Calculated properties

rock-salt MgO, Ge dopant on a Mg site, ground-state structure at each charge state q
functional: HSE06 hybrid DFT
remark: not checked against measurements
relaxation volume (charge 0): 9.5 Å³
slope of the formation energy with tensile biaxial strain in the (001) plane (charge 0): -135 meV/%
slope of the formation energy with tensile strain under uniaxial stress along [110] (charge 0): -64 meV/%